Calculated properties

| compound | space group | system | functional | remark | density of states within about 0.4 eV of the Fermi level [states/eV per atom] |
|---|---|---|---|---|---|
| orthorhombic IrPtSi₂ | Pmn2₁ | (100) surface plane, 7.1 Å thick film | DFT-PBEsol | - | 0.439 |
| tetragonal LaPd₂Ge₂ | I4/mmm | strontium atom occupying a lanthanum lattice site, site fraction 1/5 | LAK | - | 0.530 |
| orthorhombic Au₄PbSiP₄ | Amm2 | - | LAK | - | 0.257 |
| cubic Zr₄H₇O | P-43m | hafnium atom occupying a zirconium lattice site, site fraction 1/8 | DFT-PBEsol | doubtful | 0.282 |